First-principles data

[r2SCAN+rVV10] Au(100) surface carrying 11.9 adsorbed bromine atoms per nm², with no termination before adsorption, periodic surface cell, 1.34 nm² in area (remark: a rebuilt layer, which a real surface needn't reach; from a provisional projection): mean ICOHP of the intact Au–Au back bonds before modification, for surface Au bonded to 1 Br of the added atoms = -0.68 eV, final-state average ICOHP of the unbroken back bonds to Au of surface Au atoms having 1 added Br neighbours = -0.70 eV